First-principles data

formula	system	functional	remark	projection of the CBM state onto As [%]	Ec(minority spin) − Ec(majority spin) [eV]
2H-WSe2 (P63/mmc) with As on 6.25% of the Se sites (2.0×10²¹ cm⁻³)	bulk layered crystal, periodic array of neutral dopants, at the undoped r2SCAN+rVV10 lattice, no spin-orbit coupling	HSE06 on r2SCAN+rVV10 geometries	not checked against measurements	0.8	0.016